Calculated properties

* monoclinic ZrO2 [P2_1/c], nitrogen interstitial defect, charge -2, spin 1/2, about C1 symmetry, nucleus: Zr with 7 O at 2.08 to 2.40 Å and 1 N at 2.12 Å, 2.12 Å from the atom with the most spin: PBEsol on HSE06 geometries (remark: this charge is never the stable one) quadrupole coupling eQVzz/h of ⁹¹Zr 31.2 MHz, net spin on the atom (in its Voronoi cell) -0.015 electrons